crystal	system	theory	remark	As 3d5/2 BE (vs. E_vac of the adsorbate-free surface, one-point calibration to experiment) [eV]
GaAs(110) (clean surface)	surface As atom (bonded to 3 Ga, and to Mo of the adsorbate; 0.2 Å below the adsorbate-free surface's top heavy atom) beside intact adsorbed MoF6, surface concentration Γ = 0.74 nm⁻²	HSE06 ΔSCF on r²SCAN+rVV10 geometries	its lab check passed, but had no case like this; its calibration, in a metal, may not carry over	46.09
bare InAs(110)	surface As atom (bonded to H and 3 In; 0.3 Å below the adsorbate-free surface's top heavy atom) beside the adsorbed product of the step N2H4 → NHNH2* + H* (N2H4 dissociates at a bond to H), coverage 0.64 per nm²	HSE06 ΔSCF on r²SCAN+rVV10 geometries	its lab check passed, but had no case like this; its calibration, in a metal, may not carry over; the product may have lower forms	46.03